Simulation summary

Within HSE06 hybrid DFT, Sn$_{3}$ZnMgO$_{8}$ (space group Cm) is found to have a computed max. energy gap near E$_{F}$ of 3.755 eV and a computed highest occupied to lowest unoccupied eigenvalue gap of 3.755 eV.